Simulation summary

## ScTi3Pd12 [Im-3m]
r2SCAN results
calculated band gap: 0.00 eV

## NiFeCrO4 [Imma]
r2SCAN results
density: 5.40 g/cm^3
ΔE vs. competing phases: -37 meV/atom
cohesion energy: 5.30 eV per atom